Ti<sub>3</sub>Fe<sub>5</sub>As<sub>4</sub> (Pm) was studied in DFT (r2SCAN), where its unscreened plasma frequency equals 1.29 eV, its rms Fermi velocity ⟨v_F²⟩^(1/2) equals 1.40 ×10⁵ m/s, its figure of merit ρ<sub>0λ</sub> equals 47.2 ×10⁻¹⁶ Ω m², its ω<sub>p</sub>,min equals 0.92 eV, its max. plasma freq. equals 1.48 eV and its figure of merit ρλ along the optimal transport axis equals 37.1 ×10⁻¹⁶ Ω m².

Pd<sub>4</sub>Cu<sub>3</sub>Ag<sub>2</sub> (C2/m) was studied in DFT (r2SCAN), where its unscreened plasma frequency equals 5.57 eV, its rms Fermi velocity ⟨v_F²⟩^(1/2) equals 6.13 ×10⁵ m/s, its figure of merit ρ<sub>0λ</sub> equals 11.7 ×10⁻¹⁶ Ω m², its ω<sub>p</sub>,min equals 5.26 eV, its max. plasma freq. equals 6.04 eV and its figure of merit ρλ along the optimal transport axis equals 10.8 ×10⁻¹⁶ Ω m².

Mg<sub>3</sub>CuSn (Pmma) was studied in DFT (r2SCAN), where its unscreened plasma frequency equals 6.50 eV, its rms Fermi velocity ⟨v_F²⟩^(1/2) equals 10.0 ×10⁵ m/s, its figure of merit ρ<sub>0λ</sub> equals 12.5 ×10⁻¹⁶ Ω m², its ω<sub>p</sub>,min equals 5.46 eV, its max. plasma freq. equals 7.83 eV and its figure of merit ρλ along the optimal transport axis equals 9.46 ×10⁻¹⁶ Ω m².

Within DFT (r2SCAN), Mg<sub>6</sub>ZnGa (Amm2) is found to have an unscreened plasma frequency of 6.34 eV, an rms Fermi velocity ⟨v_F²⟩^(1/2) of 9.68 ×10⁵ m/s, a figure of merit ρ<sub>0λ</sub> of 12.5 ×10⁻¹⁶ Ω m², an ω<sub>p</sub>,min of 6.28 eV, a max. plasma freq. of 6.41 eV and a figure of merit ρλ along the optimal transport axis of 11.8 ×10⁻¹⁶ Ω m².

Within DFT (r2SCAN), Au<sub>2</sub>Zn<sub>3</sub> (P-3m1) is found to have an unscreened plasma frequency of 7.70 eV, an rms Fermi velocity ⟨v_F²⟩^(1/2) of 11.6 ×10⁵ m/s, a figure of merit ρ<sub>0λ</sub> of 9.95 ×10⁻¹⁶ Ω m², an ω<sub>p</sub>,min of 7.22 eV, a max. plasma freq. of 7.93 eV and a figure of merit ρλ along the optimal transport axis of 9.60 ×10⁻¹⁶ Ω m².

Ni<sub>2</sub>IrSn (P4/mmm) was studied in DFT (r2SCAN), where its unscreened plasma frequency equals 4.08 eV, its rms Fermi velocity ⟨v_F²⟩^(1/2) equals 3.93 ×10⁵ m/s, its figure of merit ρ<sub>0λ</sub> equals 13.1 ×10⁻¹⁶ Ω m², its ω<sub>p</sub>,min equals 3.19 eV, its max. plasma freq. equals 4.46 eV and its figure of merit ρλ along the optimal transport axis equals 11.8 ×10⁻¹⁶ Ω m².

ZrTa<sub>14</sub>W (Cmmm) was studied in DFT (r2SCAN), where its unscreened plasma frequency equals 6.44 eV, its rms Fermi velocity ⟨v_F²⟩^(1/2) equals 4.79 ×10⁵ m/s, its figure of merit ρ<sub>0λ</sub> equals 6.14 ×10⁻¹⁶ Ω m², its ω<sub>p</sub>,min equals 5.67 eV, its max. plasma freq. equals 7.41 eV and its figure of merit ρλ along the optimal transport axis equals 4.73 ×10⁻¹⁶ Ω m².

CoAu<sub>2</sub>Zn<sub>8</sub> (Immm) was studied in DFT (r2SCAN), where its unscreened plasma frequency equals 3.97 eV, its rms Fermi velocity ⟨v_F²⟩^(1/2) equals 5.81 ×10⁵ m/s, its figure of merit ρ<sub>0λ</sub> equals 20.6 ×10⁻¹⁶ Ω m², its ω<sub>p</sub>,min equals 3.24 eV, its max. plasma freq. equals 4.47 eV and its figure of merit ρλ along the optimal transport axis equals 18.0 ×10⁻¹⁶ Ω m².